Calculated properties

SrPdPt2 (No. 166) | DFT-r2SCAN | principal EFG component V_zz at the Pt site -20.0 ×10²¹ V/m² | EFG asymmetry parameter η at the Pt site 0.61
Co2PtSi4 (No. 166) | DFT-r2SCAN | principal EFG component V_zz at the Pt site -35.7 ×10²¹ V/m² | EFG asymmetry parameter η at the Pt site 0.00
La6CoRh2Pt (No. 146) | DFT-r2SCAN | principal EFG component V_zz at the Pt site -13.8 ×10²¹ V/m² | EFG asymmetry parameter η at the Pt site 0.00
PdPt2Au (R-3m) | DFT-r2SCAN | principal EFG component V_zz at the Au site -0.15 ×10²¹ V/m² | EFG asymmetry parameter η at the Au site 0.00 | Au quadrupolar coupling constant C_Q (absolute value) 1.96 MHz | highest zero-field quadrupole resonance frequency of the Au nuclei 0.978 MHz
VAu (No. 12) | DFT-r2SCAN | principal EFG component V_zz at the Au site 2.55 ×10²¹ V/m² | EFG asymmetry parameter η at the Au site 0.13
SrAuIn (No. 187) | DFT-r2SCAN | principal EFG component V_zz at the Au site 36.2 ×10²¹ V/m² | EFG asymmetry parameter η at the Au site 0.00
La2Pt3AuGe4 (No. 115) | DFT-r2SCAN | principal EFG component V_zz at the Au site -5.84 ×10²¹ V/m² | EFG asymmetry parameter η at the Au site 0.00
Pt4In (I4/m) | DFT-r2SCAN | principal EFG component V_zz at the Pt site 5.08 ×10²¹ V/m² | EFG asymmetry parameter η at the Pt site 0.79